DFT results

[PBEsol] Ga4N2AsSb in Pmm2: density of states within about 0.4 eV of the Fermi level = 0.184 states/eV per atom, highest zone-centre vibration of the computed cell = 591.6 cm⁻¹
[PBEsol] InCuAu4 in P3m1 (remark: without LO-TO splitting): highest zone-center phonon frequency = 206 cm⁻¹